Q: What does r²SCAN give for the H–H complex (H_i–H_i) in ferroelectric orthorhombic hafnium oxide (charge 0, C1 symmetry, atom: the other of the defect's two H, with 1 H and 3 Hf as neighbours)?
A: The on-site force constant along the stiffest axis (all other atoms fixed) is 35.5 eV/Å², the intermediate principal value of the onsite force-constant tensor Φ_ii (all other atoms clamped) is 4.73 eV/Å², the on-site IFC (softest axis, other atoms fixed) is 1.70 eV/Å² and the H − D isotopic difference in harmonic zero-point vibrational energy (ZPVE) is 78 meV.

Task: estimate the harmonic transition-state theory on rev-vdW-DF2 result for *SiHOC(CF3)(CHC(CF3)(O)) dissociation to *hfac + *SiH on Rh(211) (hfac: hexafluoroacetylacetonate) (remark: this method missed its lab check on barriers; a lower path, on which other bonds change too, may exist; the saddle is mainly another motion than the bond's breaking).
Answer: log10(k_1/s⁻¹), forward step, T = 200 °C 2.8, log10(k_1/s⁻¹), forward step, T = 300 °C 4.4, log10(k_1/s⁻¹), forward step, T = 400 °C 5.6 and log10 of the reverse rate coefficient in s⁻¹ per surface site at 300 °C, for unit coverages of the reacting species 0.2

Q: What does RPBE//rev-vdW-DF2 give for the reaction 2 Ni(CO)4(g) + 3 SiH2Cl2(g) → Ni2Si(s) + 2 SiHCl3(g) + 8 CO(g) + 2 H2(g) (remark: this method missed its lab check, putting depositions too far uphill)?
A: The reaction energy without zero-point or thermal corrections is 3.74 eV, the reaction free energy at 200 °C with each gas at 1 bar is -1.00 eV, the reaction free energy at 300 °C with each gas at 1 bar is -1.89 eV and the reaction free energy at 400 °C with each gas at 1 bar is -2.77 eV.

Q: What does r2SCAN+rVV10//rev-vdW-DF2 give for AlH(N,N'-dimethylacetamidinate) adsorbed on Cu(111) (Me-amd: N,N'-dimethylacetamidinate) (remark: the same calculation in rev-vdW-DF2 missed its lab check)?
A: The formation energy relative to Al(s), CH4(g), NH3(g) and H2(g) is 2.72 eV.

Q: What does LDA give for P42/nmc tetragonal ZrO2, Mg on 3.12% of cation sites, compensating O vacancies on 1.56% of O sites (on a (001) polar-phase template at 0% epitaxial strain, in its own energetically favored orientation, one Zr31MgO63 quasirandom configuration) (remark: not checked against measurements)?
A: The calculated band-gap energy (counting any defect levels) is 4.00 eV.

Q: What does RPBE//rev-vdW-DF2 give for the reaction TiF* → Ti* + F* on Si/Ti-terminated C54-TiSi2(131) (axes a < b < c)?
A: The E_a from the adsorbed reactant is 1.16 eV.

Task: estimate the r2SCAN+rVV10 on rev-vdW-DF2 geometries result for an ordered monolayer of the thiol C6H5F9S (R-SH → RS* + ½ H2, R = 1H,1H,2H,2H-perfluorohexyl) on bare Mo(110) surface (1-molecule cell, 2.86 molecules/nm²) (remark: this kind of calculation missed its lab check; such changes were mostly too negative).
Answer: work function change upon coating -0.23 eV

Q: What does HISS give for a vacancy of O in hexagonal La2O3 (space group P-3m1) (on the O site with 6 La neighbours at a mean 2.73 Å, net spin 1 μB at charge +1 and 0 μB at charge 0) (remark: such barriers missed their lab check, and real ones can be far lower)?
A: The classical barrier to electron trapping by the defect in charge state +1, from configuration-coordinate curves is 0.10 eV and the Marcus barrier height for electron trapping at the defect with charge +1 is 0.10 eV.

Task: estimate the HSE06 on HSE06+D3(BJ) geometries result for an O atom (bonded to 1 H at 0.96 Å and 2 Al at 1.82 to 1.88 Å; 0.5 Å from the defect's centre; 1.9 Å into the amorphous Al2O3 from the interface) at an O dangling bond (backed by two Al) with added H (charge 0; 1.7 Å into the amorphous Al2O3 from the interface) in a stack of amorphous Al2O3/monolayer MoS2 stack (remark: one small model of the interface; includes a wider rearrangement of the stack).
Answer: q_O (IAO, ground state) -0.80 e

Task: estimate the ωB97M-V//ωB97X-D3(BJ) result for the RhH(CO)2⁺ + CO + 2e⁻ channel in electron ionization of gas-phase RhH(CO)3 (remark: not checked against measurements).
Answer: 0 K thermochemical threshold energy 9.26 eV

Task: estimate the PBE0-D3(BJ)//ωB97X-D3(BJ) result for the gas-phase dissociative ionization e⁻ + PCl2(OSiMe3) → PCl2⁺ + OSiMe3 + 2 e⁻ (remark: not checked against measurements).
Answer: 0 K thermochemical threshold energy 12.94 eV

Task: estimate the r²SCAN result for wz-GaN with a cation-site La concentration of 8.33% ((0001) film, +1% biaxial strain, one Ga44La4N48 SQS, single-domain) (remark: not checked against measurements).
Answer: piezoelectric stress constant e33 0.98 C/m2, piezoelectric stress constant e31 -0.35 C/m2, piezoelectric stress constant e15 -0.28 C/m2 and e31,f piezoelectric coefficient of a substrate-clamped film -0.64 C/m2

Q: What does HSE give for F on P's site in zinc-blende GaP (space group F-43m) (neutral, F relaxed off the site, like an interstitial beside a vacancy)?
A: The distance r(F–Ga) to the 2 nearest Ga atoms adjacent to F or to its site before relaxation is 2.02 Å, the k_stretch(F–Ga) for the 2 nearest Ga neighbouring F or its starting site is 2.5 eV/Å², the interatomic distance between F and the 3rd through 4th nearest of the gallium atoms neighboring it or its unrelaxed position is 2.93 Å and the stretching constant k(F–Ga) for the 3rd–4th nearest Ga among atoms neighboring F or its starting site is 0.1 eV/Å².

Task: estimate the transition-state theory on optB88-vdW//r2SCAN+rVV10 result for MoCl5 adsorbed on a full inhibitor layer of aniline (bound by aniline → C6H6N* + ½ H2; 3.4 per nm²) on bare WC(0001), ending in W (surface cell area 0.88 nm², p = 10 Pa) (remark: not checked against measurements; each molecule is taken to wait as the bound ion; the adsorbed precursor is ionized, so this holds only at about one per cell; with estimated vibrations).
Answer: common logarithm of the fraction of sites occupied by the intact molecule at equilibrium at 400 °C, disregarding reactions 0.0

Task: estimate the rev-vdW-DF2//r2SCAN+rVV10 result for the reaction Ru(tmm)(CO)3 → Ru(tmm)(CO)2* + CO (Ru(tmm)(CO)3 = tricarbonyl(trimethylenemethane)ruthenium) on Si0.5Ge0.5(100)-(2×1):H (1 H per dimer atom) (supercell area of 1.22 nm²) (remark: not checked against measurements; one random arrangement of the alloy).
Answer: ΔE, separated reactants → adsorbed products 0.42 eV, ΔE_rxn (separated reactants → separated products) 0.56 eV and reaction energy for desorption of the gaseous product 0.14 eV

Task: estimate the r2SCAN+rVV10 result for one N2 molecule in amorphous Al2SiO5 (at one cell's bottleneck, in a ring of 3 Al, 3 Si and 6 O atoms, centred 1.59 Å from the nearest atom of the undisturbed glass, closest contact N to O 2.37 Å, at the transition state) (remark: a learned potential made the glass; bonds of the glass change).
Answer: highest harmonic vibrational wavenumber of the guest in the rigid glass 2430 1/cm, 2nd largest harmonic wavenumber of the guest species with the host immobilized 370 1/cm, rigid-host harmonic frequency ω of guest mode 3 (in descending order of frequency) 320 1/cm, guest harm. vib. freq. (4th highest, glass fixed) 290 1/cm and guest harm. vib. freq. (5th highest, glass fixed) 270 1/cm

Q: What does HSE give for an adatom of S on free-standing monolayer GeS (puckered) (remark: not checked against measurements)?
A: The neutral formation energy referenced to α-S is 0.07 eV, the formation energy of the neutral defect under Ge-rich conditions is 0.52 eV and the formation energy of the neutral defect under S-rich conditions is 0.07 eV.

Task: estimate the PBEsol on HSE06 geometries result for Al on Si's site next to C on Si's site in α-quartz SiO2 (space group P3221) (charge +1, spin 1, about C1 symmetry, nucleus: Si with 4 O at 1.60 to 1.66 Å, 1.66 Å from the atom with the most spin) (remark: the isotropic part lacks core polarization).
Answer: isotropic hyperfine interaction with the ²⁹Si nucleus 19.9 MHz and ²⁹Si dipolar hyperfine coupling T (A∥ = a_iso + 2T) -0.38 MHz

Q: What does PBE0-D3(BJ)//ωB97X-D3(BJ) give for the gas-phase dissociative ionization e⁻ + HfF(NMe2)3 → HfF(NMe2)2⁺ + NMe2 + 2 e⁻ (remark: not checked against measurements)?
A: The 0 K thermochemical threshold energy is 9.90 eV.

Task: estimate the r2SCAN-D4//ωB97X-D3(BJ) result for the gas-phase ion-pair formation e⁻ + BMe2(NHMe) → BMe2⁺ + NHMe⁻ + e⁻ (remark: not checked against measurements).
Answer: 0 K thermochemical threshold energy 11.07 eV

Q: What does r²SCAN give for an O atom (neighbours Zn at 1.89 Å (which has 4 O), In at 2.07 Å (3 O), In at 2.15 Å (5 O); 2.95 Å from the defect) at an O vacancy holding one H (charge 0; as H on metal; the missing O was bonded to 2 In, 1 Ga and 1 Zn; nearest metals Zn at 2.0 Å, Ga at 2.2 Å, In at 2.6 Å, In at 2.9 Å and Ga at 3.2 Å) in reduced-density amorphous InGaZnO4 (ρ = 4.75 g cm⁻³) (remark: not checked against measurements; a learned potential made the glass; this form is never the stable one in HSE06)?
A: The ¹⁷O a_iso is -65.0 MHz, the smallest-magnitude principal component of the oxygen-17 hyperfine interaction is -49.2 MHz, the ¹⁷O hyperfine principal value (intermediate in magnitude) is -50.0 MHz and the ¹⁷O hyperfine coupling A_zz (largest-magnitude principal value) is -95.8 MHz.

Task: estimate the RPBE//rev-vdW-DF2 result for cyclo[C(CH2CH3)(SiCl)CHCHCHCH] adsorbed on Ru/Si-terminated CsCl-type RuSi(110) (remark: the same calculation in rev-vdW-DF2 missed its lab check).
Answer: E_form using CH4, SiH4, HCl and H2 gases as references 7.37 eV

Task: estimate the B3LYP-D4/C-PCM result for the aqueous cleavage of the Si-Si bond of SiH2(OH)-SiH2OH (a cluster model of silicon) by F⁻ (3 further explicit waters, etchant at 1 mol/L, associative path) (remark: this method missed its lab check).
Answer: free-energy increase ΔG at 25 °C between the two states identified by ωB97M-V as setting the barrier 82.5 kJ mol⁻¹

Task: estimate the HSE06 (partly with r2SCAN force constants) + T-matrix and Boltzmann transport result for a W atom occupying a C lattice site (W_C) in 4H-silicon carbide (4H, C h-site, q = 0, off-site relaxed W, akin to an interstitial plus adjacent vacancy, n_def = 1 × 10^20 cm^-3) (remark: the same calculation in r2SCAN missed its lab check; from a small supercell, whose images affect the defect strongly).
Answer: average defect scattering rate of 2 THz phonons from mass contrast alone 4.3 ns⁻¹, average defect scattering rate of 3 THz phonons from mass contrast alone 52 ns⁻¹, average defect scattering rate of 4 THz phonons from mass contrast alone 690 ns⁻¹, average defect scattering rate of 6 THz phonons from mass contrast alone 140 ns⁻¹, average defect scattering rate of 8 THz phonons from mass contrast alone 64 ns⁻¹ and average defect scattering rate of 12 THz phonons from mass contrast alone 79 ns⁻¹

Task: estimate the r²SCAN result for Pca2₁ ZrO2 with 6.25% Al on cation sites, compensated by vacancies on 1.56% of O sites (ε = -1% (biaxial), (001) film, Zr30Al2O63 SQS supercell, uniform P reversal along the tetragonal-mediated path) (remark: the same calculation in r2SCAN+rVV10 missed its lab check; real films switch at far lower fields).
Answer: homogeneous-switching coercive field from the path's steepest slope, forward 9.2 MV/cm and intrinsic E_c from the steepest slope of the path (backward) 5.0 MV/cm

Task: estimate the r2SCAN-D4//ωB97X-D3(BJ) result for the gas-phase dissociative electron attachment e⁻ + ZnHEt → ZnEt⁻ + H (remark: not checked against measurements).
Answer: 0 K thermochemical threshold energy 2.54 eV

Q: What does rev-vdW-DF2 give for the elementary step HCN* → CN* + H* at the Si/Ti-terminated (0001) surface of Ti5Si3 (remark: not checked against measurements; the program warned about an electronic state)?
A: The energy of reaction with all species adsorbed separately is -0.12 eV.

Q: What does r2SCAN+rVV10 give for a fully strained (unrelaxed in-plane) epitaxial Ni layer on Ti(0001)?
A: The film strain from lattice mismatch, own FCC (111) reference (+ = tensile, − = compressive) is 19.5 %.

Task: estimate the HSE06 on r2SCAN+rVV10 geometries result for a free-standing (100) slab of polar orthorhombic (Pca21) Hf0.5Zr0.5O2 with 6 cation layers (bare slab strained biaxially to -3%, with c as the polar axis and Hf planes alternating with Zr planes) (remark: not checked against measurements; the k-mesh can miss a band edge).
Answer: electron affinity χ of the positively poled surface, referenced to the bulk conduction band minimum 3.05 eV and depth of the bulk conduction band minimum below the vacuum level of the negative polar face 3.23 eV

Task: estimate the HSE result for a Nb atom occupying a Si lattice site (Nb_Si) in β-silicon nitride (spin state with total moment 1 μB for defect charge -2 and 0 μB for defect charge -3) (remark: one charge is never the lowest (negative U)).
Answer: (-2/-3) thermodynamic transition level above the valence band edge 5.72 eV and (-2/-3) thermodynamic transition level below the conduction band edge 0.04 eV

Task: estimate the ωB97M-V//ωB97X-D3(BJ) result for the IrClBr2⁻ + Br dissociation channel of electron attachment to an isolated IrClBr3 molecule (remark: not checked against measurements; a ground state's spin is unsure).
Answer: 0 K thermochemical threshold energy -1.93 eV

Task: estimate the r²SCAN result for a Si monovacancy near the interface between Si3N4 and Si(001) (depth 2.5 Å in Si (interface 2), site coordinated by 4 Si) (remark: one site in one model; shallow levels aren't counted; includes a wider rearrangement of the stack).
Answer: thermodynamically stable charge state across the entire band gap of Si 0.00 e